DFT results

- Ti2CuGe (space group #123), biaxially strained by +1% in the (001) plane, cell otherwise fixed: optPBE-vdW (remark: doubtful: differences from other cells or methods may come from unequal k-meshes, smearings or other settings; without LO-TO splitting) highest zone-center phonon 296 cm⁻¹
- NiPt3 (space group #47): DFT (r2SCAN) density of states within about 0.2 eV of the Fermi level 1.132 states/eV per atom, mean Fermi velocity 3.463 10⁵ m/s, spin polarisation near the Fermi level -44.44 %, largest spin moment on one atom 1.012 μB
- BaCrF6 (space group R-3m), -0.5% biaxial strain in the (0001) plane: DFT (r2SCAN) (remark: doubtful: the run may have ended in a false, metastable or unconverged electronic or spin state) density of states within about 0.2 eV of the Fermi level 0.631 states/eV per atom, spin polarisation near the Fermi level 100 %
- CsClF6 (space group #148): vdW-DF3-opt1 lowest optical phonon at the zone centre (negative if imaginary) 77.81 cm⁻¹
- HgZnSeTe (space group #160): DFT-PBEsol lowest optical phonon at the zone centre (negative if imaginary) 20.34 cm⁻¹
- GaAl2BAs4 (space group #156): DFT-PBEsol (remark: doubtful: the gap is so narrow that the bands may be inverted) hole mass (harmonic mean over directions) 0.164 m_e
- ZnCd3STe3 (space group #8): PBEsol+D3 electron effective mass 0.08 electron masses
- MgZn3Se4 (space group #6): r²SCAN+D3(BJ)-ATM electron effective mass 0.15 electron masses